DFT results

La8IrPt5 (I-4), neutral lanthanum vacancy (next to 3 Pt), 28-atom cell, from the pure elements by r²SCAN => E_f 2.1 eV
In5GaAl3As9 (P1), middle pair by r²SCAN (remark: doubtful: the reference from which the result counts may be unsound) => pairwise interaction energy ΔE_int (positive = repulsive) 0.090 eV
Ba3FeRuO8 (R3m) by MS-B86bl => calculated energy band gap 0.0 eV
Sc2Pd4ZnIn (R-3m) by GGA-PBEsol => density of states within about 0.4 eV of the Fermi energy 0.540 states/eV per atom
SnGe6Si9 (Pm), neutral hydrogen interstitial defect, 32-atom cell by DFT-LDA => calculated energy gap between occupied and unoccupied states 0.000 eV
Ti3Al (P63/mmc), Sb substituting for Ti, 1 in 18 by HSE (remark: doubtful: it includes the strain energy of another functional's geometry) => substitutional energy -0.2 eV
SnGeSe2 (P2_1/m), 2D sheet, 1 layer by rVV10 => formation energy per atom -0.2 eV/atom
Hf2GaAl3 (R-3m), neutral aluminum antisite on the hafnium site, 24-atom cell, from the pure elements by WC (remark: doubtful: it includes the strain energy of another functional's geometry) => E_f 1.8 eV
PtNi2Te3S3 (R3) by MACE-MPA-0 (machine-learned potential) (remark: doubtful: it includes the strain energy of another functional's geometry) => formation energy per atom -0.2 eV/atom
L21 TaCo2Al, arsenic atom occupying an aluminum lattice site, 1 in 8 by MACE-MPA-0 (machine-learned potential) => substitutional energy 1.8 eV
Ru3Al2B2 (Cmmm) by GGA-PBEsol => density of states within about 0.2 eV of the Fermi energy 0.392 states/eV per atom
LaO2 (P-1), chlorine atom occupying an oxygen lattice site (site 3 of 3), 1 in 18 by DFT-LDA (remark: doubtful: it includes the strain energy of another functional's geometry) => substitutional energy -0.5 eV
PdSe2 (Pbca), beryllium atom occupying a palladium lattice site, 1 in 8 by r²SCAN => calculated energy gap between occupied and unoccupied states 0.000 eV
Sc3Pt3CuGe2(10-10) surface (P-62m), 11.4 Å film by r²SCAN => mean nearest-neighbor separation 2.564 angstrom, distance between the top and bottom atomic planes of the slab 10.17 angstrom, shortest nearest-neighbor distance 2.503 angstrom
RbTlBr3 (R-3), neutral thallium vacancy (site 2 of 2), 40-atom cell, from the pure elements by vdW-DF2 (remark: doubtful: it includes the strain energy of another functional's geometry) => E_f 1.7 eV
Ta2Te3, chlorine atom occupying a tellurium lattice site (site 2 of 3) in a sheet, 1 in 18 by r²SCAN+SOC => density of states within about 0.4 eV of the Fermi energy 0.380 states/eV per atom